DFT (PBEsol) run on MgLiCuSiSTe3 (P1) finished: energy of formation = -0.53 eV per atom
PET-MAD-S 1.6 (machine-learned potential) run on MgLaAu4Zn2 (R-3m, rhombohedral) finished: energy of formation = -0.57 eV per atom